Computed values

| compound | symmetry | case | method | result |
|---|---|---|---|---|
| BiGdSe3 | R3m | - | r2SCAN | shear modulus 15 GPa; E-modulus 36 GPa |
| BiInSe3 | Pnma | - | r2SCAN+rVV10 | E_form -0.6 eV atom⁻¹ |
| (101)-oriented Rh2NiYB surface | P4/mmm | spin-paired calculation | r2SCAN | E_surf 2.2 J/m2 |
| W7Mo | R-3m | (01-12) surface | PBEsol | work function 4.9 eV |
| FeGe | Pnma | - | r2SCAN | shear modulus 70 GPa; E-modulus 179 GPa |
| inverse spinel SnZn2O4 | Imma | - | r2SCAN+rVV10 | average volume per atom 11 Å³ per atom |
| CdRb2GeSe4 | I-42m | - | HSE06 | theoretical minimum direct band gap 2.98 eV; theoretical Eg (with SOC) 2.66 eV |
| MoSn7O16 | C2 | - | PBEsol | bulk elastic modulus 176 GPa |